When MgFe5Rh6 [Immm, orthorhombic] is calculated with r²SCAN, the plasma frequency is 4.49 eV, the root-mean-square Fermi velocity is 4.35 ×10⁵ m/s, the bulk resistivity × electron mean free path is 16.5 ×10⁻¹⁶ Ω m², the minimum plasma frequency is 4.42 eV, the maximum plasma frequency is 4.59 eV and the ρλ product along the best axis is 14.2 ×10⁻¹⁶ Ω m².
When TlFe2AuBr8 [P-1, triclinic] is calculated with HSE, the computed bandgap energy is 2.51 eV.
We ran r²SCAN on Sr2Pd3AuSb4 [P-4m2] and found that its ρ_calc is 8.17 g/cc.
We ran r²SCAN on Pt14AuIn [Amm2, orthorhombic] and found that its density of states at the Fermi energy including spin-orbit interaction is 1.26 per eV per atom.
When Sc4SnSbN2 [P-6m2] is calculated with r²SCAN, the density of states at the Fermi energy including spin-orbit interaction is 0.52 per eV per atom.
When CuScAs2O7 [C2] is calculated with HSE, the computed bandgap energy is 2.13 eV.
When Ag5Zn2Al5 [C2/m] is calculated with r²SCAN, the CIELAB lightness L* is 91, the color coordinate a* is 0.00, the CIELAB b* (+ yellow, − blue) is 0.00 and the chroma in the CIE L*a*b* colour space is 0.00.
We ran r²SCAN on Sr2Pt4AuSn3 [P-4m2, tetragonal] and found that its maximum ρλ over the transport axes is 28.4 ×10⁻¹⁶ Ω m².
When VSb2F8 [C2/c, monoclinic] is calculated with r²SCAN+U, the F 2p orbital occupancy per atom is 5.6 and the occupied F 2p band center relative to the valence band maximum is -6.25 eV.
When C8H3ClN3OS4 [Pna2_1, orthorhombic] is calculated with r²SCAN+rVV10, the cell volume per atom is 14.0 Å³ per atom.
When SbPS [P1, triclinic] is calculated with r²SCAN+rVV10, the elastic stiffness constant C45 is 2.8 GPa, the elastic stiffness constant C46 is 1.1 GPa and the elastic stiffness constant C56 is -6.2 GPa.
We ran r²SCAN on Mg14ZnAl [Amm2] and found that its maximum ρλ over the transport axes is 13.5 ×10⁻¹⁶ Ω m².
We ran r²SCAN on SrPdInGa [R3m, rhombohedral] and found that its 450 nm reflectance is 32 %, its 550 nm reflectance is 56 %, its 633 nm reflectance is 58 % and its 650 nm reflectance is 60 %.
We ran r²SCAN on Y3Ni2Zn [P4/mmm] and found that its cell volume per atom is 20.2 Å³ per atom.
When Cu6GeWS8 [P6_3mc, hexagonal] is calculated with r²SCAN, the K_0 is 66 GPa.
When Mo2RhPt5 [Amm2] is calculated with r²SCAN, the electric field gradient V_zz at Rh is 2.46 ×10²¹ V/m² and the asymmetry parameter of the electric field gradient at Rh is 0.67.
When Sr2VO3(PO4) [Cm, monoclinic] is calculated with r²SCAN, the enthalpy of formation is -2.99 eV per atom.
When C5H8O7P2S2 [C2/c, monoclinic] is calculated with r²SCAN+rVV10, the O 2p orbital occupancy per atom is 4.9, the occupied O 2p band center relative to the valence band maximum is -4.79 eV, the S 3p orbital occupancy per atom is 3.8 and the occupied S 3p band center relative to the valence band maximum is -3.68 eV.
We ran r²SCAN on ScPtSi [Pnma] and found that its N(E_F) is 0.37 per eV per atom.
We ran r²SCAN on Ca6In5Sn [Cmmm, orthorhombic] and found that its avg. Im ε_inter for λ from 800 to 2500 nm is 24.
We ran r²SCAN+rVV10 on Cs3Na3CdCl8 [R-3m, rhombohedral] and found that its n-type DOS effective mass is 0.51 m_0, its 300 K effective density of conduction-band states N_C is 9.2e+18 cm⁻³, its energy offset of the second conduction band from the first is 0.82 eV, its effective mass of holes is 9.2 m_0, its m_h* (DOS) is 13 m_0 and its effective density of states in the valence band at 300 K is 1.2e+21 cm⁻³.
We ran r²SCAN on Pt9Al2Sn [P4/mmm, tetragonal] and found that its d_NN(Pt–Al) is 2.74 angstrom, its d_NN(Pt–Pt) is 2.74 angstrom and its d_NN(Pt–Sn) is 2.78 angstrom.
We ran r²SCAN on BaCu3 [P6_3/mmc, hexagonal] and found that its unscreened free-electron (Drude) plasma energy is 3.90 eV, its minimum unscreened plasma energy over polarizations is 2.32 eV, its energy of the lowest-lying plasmon is 6.99 eV, its Q_LSP (−ε′/ε″) at 633 nm is 0.82, its solar energy absorption of an opaque layer is 39 % and its T_vis of a 10 nm film is 45 %.
When Hg2CoBr6 [C2/c, monoclinic] is calculated with r²SCAN+U+rVV10, the net spin moment is 0.00 μB per atom.